* GaAuBr4 in C2/m, no. 12: PET-OMat-S+D3(BJ) (machine-learned potential) lowest Γ-point phonon frequency excluding acoustic modes (imaginary reported as negative) -73.88 cm^-1